Simulation summary

When Co16Ni8Au3 (P-3m1) is calculated with DFT-r2SCAN, the formation energy is 0.06 eV per atom.
We ran DFT-r2SCAN on triclinic CaAg₂WS₄ (P1) and found that its volume is 22.6 Å³ per atom.